Simulation summary

La₂PdNiCu(110) slab in P2₁/m, film thickness 14.1 Å | PBEsol | workfunction: 2.92 eV